CuBiSe2 in P3m1 / PBE+D3(BJ) / crystallographic density Dx 6.780 g cm⁻³ / mean nearest-neighbour distance 2.516 angstrom / length of lattice vector a 4.079 angstrom / c 7.315 angstrom / mean bond length between the Cu site and its 3 nearest neighbours 2.383 angstrom
VSSe in P-6m2, #187 / PBE+D3(BJ) / crystallographic density Dx 5.201 g cm⁻³ / mean nearest-neighbour distance 2.407 angstrom / length of lattice vector a 3.221 angstrom / c 11.51 angstrom / mean bond length between the V site and its 6 nearest neighbours 2.407 angstrom
chalcopyrite silver thioaluminate in I-42d, #122 / r2SCAN meta-GGA / crystallographic density Dx 3.902 g cm⁻³ / mean nearest-neighbour distance 2.333 angstrom / length of lattice vector a 5.723 angstrom / c 10.34 angstrom / mean bond length between the Al site and its 4 nearest neighbours 2.256 angstrom; vs experiment: density = 3.94 g/cm³ (chalcopyrite), a = 5.707, c = 10.28 Å (chalcopyrite, 298 K)
HfW4C5 in P-6m2, #187 / DFT (PBEsol) / crystallographic density Dx 15.11 g cm⁻³ / mean nearest-neighbour distance 2.191 angstrom / length of lattice vector a 2.942 angstrom / c 14.28 angstrom / mean bond length between the Hf site and its 6 nearest neighbours 2.319 angstrom
MnFe2Pt in P-6m2, #187 / DFT (PBE) (remark: doubtful) / crystallographic density Dx 11.96 g cm⁻³ / mean nearest-neighbour distance 2.518 angstrom / length of lattice vector a 2.632 angstrom / c 8.370 angstrom / mean bond length between the Pt site and its 12 nearest neighbours 2.663 angstrom
NiPd in P-3m1, #164 / DFT (PBEsol) / crystallographic density Dx 10.76 g cm⁻³ / mean nearest-neighbour distance 2.499 angstrom / length of lattice vector a 2.646 angstrom / c 8.402 angstrom / mean bond length between the Pd site and its 12 nearest neighbours 2.673 angstrom
AlBiO4 in P6_3mc, #186 / DFT (PBE) / crystallographic density Dx 3.144 g cm⁻³ / mean nearest-neighbour distance 1.787 angstrom / length of lattice vector a 6.078 angstrom / c 9.903 angstrom / mean bond length between the Bi site and its 4 nearest neighbours 1.968 angstrom
InGaCuO4 in R3m, #160 / DFT (PBE) / crystallographic density Dx 6.156 g cm⁻³ / mean nearest-neighbour distance 1.995 angstrom / length of lattice vector a 3.426 angstrom / c 24.84 angstrom / mean bond length between the Cu site and its 4 nearest neighbours 2.000 angstrom